At the r2SCAN+rVV10 level, orthorhombic La4SbAs3 (Pmmm, No. 47) shows a reflectance trough wavelength of 530 nm and a R at the reflectance dip of 32 %.